Formula	Symmetry	Case	Theory	Remark	Result
PdCuZn2	Fm-3m	(110) surface	PET-MAD (on structures that it relaxed, not DFT)	-	dissociative adsorption barrier of gas-phase H2 (MLIP, on MLIP-relaxed structures) 0.40 eV
GdB2C2	P4/mbm	(001) surface	PET-MAD (on structures that it relaxed, not DFT)	-	dissociative adsorption barrier of gas-phase H2 (MLIP, on MLIP-relaxed structures) 0.54 eV; H2 dissociation barrier from the adsorbed state, with energies and relaxed structures from a machine-learned interatomic potential 0.83 eV
hexagonal TiAuAl(0001) surface	P63/mmc, #194	-	PET-MAD, on structures that it relaxed and DFT didn't	on (0001), nearest to Au and Ti	dissociative adsorption barrier of gas-phase H2 (MLIP, on MLIP-relaxed structures) 0.16 eV; H2 dissociation barrier from the adsorbed state, with energies and relaxed structures from a machine-learned interatomic potential 0.51 eV; transition-state energy ETS for dissociative adsorption of H2 (ML force field for both relaxation and energies) 0.16 eV
orthorhombic LaNiGeSi(131) surface	Cmcm, #63	-	PET-MAD (on structures that it relaxed, not DFT)	-	dissociative adsorption barrier of gas-phase H2 (MLIP, on MLIP-relaxed structures) 0.00 eV; H2 dissociation barrier from the adsorbed state, with energies and relaxed structures from a machine-learned interatomic potential 0.12 eV